First-principles data

- La2YScO6 (P21/c, monoclinic), (010) surface plane: r²SCAN E_surf 1.25 J/m^2
- AgHF2 (P-6m2), (11-22) surface: r²SCAN (remark: perhaps lowered by a distortion) E_surf 0.25 J/m^2
- C53O (R3m), (0001) surface: r²SCAN (remark: may be polar) E_surf 4.75 J/m^2
- CsWS3 (Immm, orthorhombic), (010) surface plane: r2SCAN+rVV10 E_surf 0.23 J/m^2